compound  symmetry  system  method  remark  result
CoH(PF3)2 adsorbed on Co/Si-terminated CoSi2(110)  -  -  rev-vdW-DF2  -  net Bader charge on the adsorbate -0.45 e; work function change on adsorption (one adsorbate per 1.21 nm²) 0.34 eV; highest harmonic wavenumber of the adsorbate 1498 cm-1
SiC  No. 216  C-site O at the 90° Si-core Shockley partial, Burgers vector 1/6⟨112⟩, line along ⟨110⟩, glide plane (111), core structure: glide set, with the double-period reconstruction, one defect per 12.3 Å of line  dielectric-dependent r2SCAN hybrid on r2SCAN geometries  the same calculation in r2SCAN missed its lab check in Si  binding energy to the dislocation (positive if they attract, charge +2) 0.81 eV
amorphous Ga-Zn oxide (Ga:Zn = 1:1)  -  O atom (neighbours Ga at 1.86 Å (which has 4 O), Ga at 1.98 Å (5 O), Zn at 2.01 Å (4 O), Zn at 2.18 Å (5 O); 3.94 Å from the defect) at interstitial H (charge -1; as H on metal; nearest metals Zn at 1.6 Å, Zn at 1.7 Å, Ga at 3.2 Å, Ga at 3.2 Å and Ga at 3.5 Å)  HSE06 on r2SCAN geometries  such values missed their lab check; a learned potential made the glass; usually not the lowest form at this charge; includes a lasting rearrangement of the glass; the sign means little, as η is near 1  quadrupole coupling C_Q of ¹⁷O 3.18 MHz; field-gradient asymmetry η 0.89
amorphous oxide with a metal composition of In:Ga:Zn = 10:1:1  -  O atom (of those within 4 Å) whose 1s level changes most at an O vacancy (charge +2)  r2SCAN with half a core hole  such values missed their lab check; a learned potential made the glass; some sites aren't minima in HSE06; some sites include a lasting rearrangement of the glass  shift of the centroid of the O K-edge absorption (relative to the same atom without the defect, mean over the 8 sites where it's bonded to 3 In and 1 Zn) -0.37 eV; shift of the centroid of the O K-edge absorption (relative to the same atom without the defect, mean over the 10 sites where it's bonded to 4 In) -0.14 eV
Si monomer on Pd(100)  -  -  transition-state theory on RPBE with PBEsol's prefactor  the same calculation in r2SCAN+rVV10 missed its lab check on barriers; the program warned about an electronic state; the slab's magnetism may be an artefact  rate per path of hopping in the easiest direction (25 °C) 5.7e-16 s⁻¹; rate per path of hopping in the easiest direction (100 °C) 2.6e-10 s⁻¹; rate per path of hopping in the easiest direction (250 °C) 0.00074 s⁻¹; rate per path of hopping in the easiest direction (400 °C) 2.8 s⁻¹
cell of 16 MgO formula units in the NaCl structure with 2 Zn substituting for Mg  -  disorder modeled by one quasirandom supercell at zero stress  HSE06 on r2SCAN+rVV10 geometries  not checked against measurements  energy relative to 0.875 rock-salt MgO + 0.125 wurtzite ZnO 30.6 meV per formula unit
β-Si₃N₄(0001) (NH₂: 6.0 nm⁻², NH: 6.0 nm⁻²)  -  band of the antisymmetric Si-C stretch of CH3 bonded to Si (mixed with the rock of CH3 bonded to Si; skeletal bend at Si bonded to two C, Cl and N; one mode per cell) at the reacting site after the step N-H* + SiMe3Cl → N-SiMe2Cl* + CH4, in-plane cell area of 1.5 nm²  rev-vdW-DF2  not checked against measurements; the product may have lower forms  infrared intensity (per cell, field normal to the surface) 1.6 km/mol
loss of H⁺ and H₂O from the neutral complex [Hf(HPO₄)(H₂PO₄)(OH)(H₂O)₃] to form [Hf(HPO₄)₂(OH)(H₂O)₂]⁻ in water  -  ligand, in any protonation state: phosphate  r2SCAN-D4/SMD//B3LYP-D4 with no outer waters and a literature proton hydration energy  the same calculation in ωB97M-V/SMD missed its lab check; the method's mean absolute error on like measurements is 4.0 log units  pKa at 25 °C 1.4
conversion of Ta(CH₃O)₄(NH₂)* to Ta(CH₃OH)(CH₃O)₃(NH)* on N-terminated ε-TaN(10-11)  -  -  r2SCAN+rVV10//rev-vdW-DF2  the same calculation in rev-vdW-DF2 missed its lab check; a bond is so stretched that an adsorbate may be little more than its pieces  activation barrier from the adsorbed reactant 1.31 eV
elementary step HCOOH* → CHOH* + O* on PF₃-covered Ir(111) with 2.9 preadsorbed PF₃ per nm²  -  in-plane cell area 1.03 nm²  rev-vdW-DF2  -  O-C distance in the transition state (breaking bond) 2.02 Å; magnitude of the transition state's imaginary frequency (rigid slab) 332 cm-1; net Bader charge on the adsorbate in the transition state -0.52 e; zero-point correction to the forward barrier -0.04 eV
P on Si's site with added H near the interface of SiO2 on Si0.75Ge0.25(001) strained to Si  -  depth in Si₀.₇₅Ge₀.₂₅ = 3.5 Å, relative to interface 1  r2SCAN  one site in one model; one charge is only metastable; the passivant doesn't stay bonded at the defect; the same calculation in HSE06 missed its lab check  transition level above valence band of Si0.75Ge0.25 (+2/0) -0.11 eV; transition level above valence band of Si0.75Ge0.25 (+1/0) -0.21 eV
Nb₄N₃  No. 139  iridium interstitial (Irᵢ)  r2SCAN  not checked against measurements  solution energy (against bulk Ir) 4.57 eV
wurtzite GaN  -  iron–fluorine defect pair (Fe_Ga–F_N), Cs geometry, charge q = +1  RPBE at r2SCAN's lattice  -  mean distance from F to 3 Ga neighbours (for the defect's F) 2.102 Å
ordered Ga₀.₂₅Al₀.₇₅P  No. 215  aluminum-site arsenic (As_Al), chemically ordered alloy  r2SCAN  -  unpaired electrons (charge +2) 0.0; unpaired electrons (charge +1) 1; unpaired electrons (charge 0) 0.0; local moment on the As atom (charge +1, in its PAW sphere) 0.08 μB
Al-terminated γ-TiAl(110) slab with Si in a subsurface interstitial position  -  indices of the four-atom cell, 1.5 Si atoms/nm², most stable site up to 2.15 Å deep  BEEF-vdW on rescaled rev-vdW-DF2 geometries  the same calculation in rev-vdW-DF2 missed its lab check on pure metals; a whole plane shifted sideways, so it may depend on the slab's size; metastable, as a structure with a displaced host atom lies over 1 eV lower; reference state: metastable, as a structure with a displaced host atom lies lower  energy relative to Si on the surface 1.95 eV
diamond (C)  -  gallium substitutional (Ga_C), charge 0, spin 1/2, about C3v symmetry, nucleus: C with 3 C at 1.50 to 1.52 Å and 1 Ga at 1.78 Å, 2.92 Å from the atom with the most spin, mean of 3 alike  r2SCAN on HSE06 geometries  in a test radical the isotropic part was over 25% off the all-electron value  isotropic ¹³C hyperfine coupling a 2.61 MHz; axial ¹³C hyperfine coupling b (A∥ = a + 2b) 4.57 MHz
bare Mo(110) surface  -  band of the C-H stretch of CH bonded to two C and Mo (the higher in wavenumber of 2 such; 2 modes per cell) at the reacting site after the step aniline → NHPh* + H* (aniline dissociates at a bond to H), in-plane cell area of 1.1 nm²  PBEsol  the product may have lower forms  mean length of the stretching bonds 1.095 Å
polar orthorhombic (Pca21) ZrO2 with Sn on 6.25% of the cation sites  -  (111) film at -2% biaxial strain, one quasi-random Zr30Sn2O64 cell, single domain, axis 1 the long one and 3 along the polarization as counted from fluorite  r2SCAN+rVV10  not checked against measurements  elastic constant C44 91 GPa; elastic constant C55 97 GPa; elastic constant C66 136 GPa
initially clean Al(111) surface with F at a coverage of 10.9 × 10¹⁴ cm⁻²  -  recoil ejection of AlF from the surface, kick along the outward normal to the group AlF as a whole with ligands that it shared with its neighbours, which has 6 Al-Al and 1 F-Al bonds to the surface and whose Al lies 4.28 Å below the highest atom, 0.83 nm² cell at 0 K  PBEsol on r2SCAN geometries  the same calculation in r2SCAN missed its lab check on differences between elements' cohesive energies  frozen-atom removal energy (to take neutral AlF far away with every atom frozen) 4.42 eV
the gas-phase protolysis NbH3Cp2 + HCOOH → NbH3(HCOO)Cp + CpH  -  -  r2SCAN-D4//ωB97X-D3(BJ)  the same calculation in ωB97M-V missed its lab check on activation energies; part of the path wasn't followed, so the barrier may be higher  activation enthalpy at 298 K (from separated reactants, singlet path) 131.7 kJ/mol
amorphous oxide with a metal composition of In:Ga:Zn = 1:4:1  -  Ga atom (bonded to 6 O; 3.91 Å from the defect) at interstitial H (charge +1; as a hydroxyl; nearest metals Ga at 2.4 Å, In at 2.7 Å, Ga at 3.0 Å, Zn at 3.1 Å and Ga at 3.4 Å)  r2SCAN  not checked against measurements; a learned potential made the glass; without the cell's charged background, about 0.2 eV higher per unit of positive charge; with the core hole its sign may differ  initial-state Ga 1s binding-energy shift (relative to its element's mean in the defect-free film) -0.12 eV; initial-state Ga 1s binding-energy shift (relative to the same atom without the defect) 0.04 eV
amorphous In-Ga-O with In:Ga = 1:2  -  O atom (bonded to 1 In and 2 Ga; 3.10 Å from the defect) at interstitial H (charge -1; as a hydroxyl; nearest metals Ga at 2.5 Å, In at 2.7 Å, Ga at 2.8 Å, Ga at 3.0 Å and In at 3.1 Å)  LAK on r2SCAN geometries  such values missed their lab check; a learned potential made the glass; metals trap two of the electrons, and in HSE06 such forms are almost never as stable as charge +1  quadrupole coupling C_Q of ¹⁷O 4.19 MHz
H2 adsorbed on Ru/Si-terminated CsCl-type RuSi(110) precovered with 14.4 H per nm²  -  0.97 nm² cell  optB88-vdW//rev-vdW-DF2  the same calculation in rev-vdW-DF2 missed its lab check on clean surfaces; it binds differently on the clean surface  change in adsorption energy from the clean surface (positive if weaker) 0.18 eV
solid Dy(C10H10F7O2)3(bipy) (C10H10F7O2 has SMILES CC(C)(C)C(=O)C=C([O-])C(F)(F)C(F)(F)C(F)(F)F)  -  molecular crystal, SG P21/c, 4 f.u./primitive cell  r2SCAN+rVV10//rev-vdW-DF2  the same calculation in rev-vdW-DF2 missed its lab check on differences between like compounds  static sublimation energy (no vibrations) 218.9 kJ/mol; sublimation enthalpy at 298 K (estimated as the static energy minus 2RT) 213.9 kJ/mol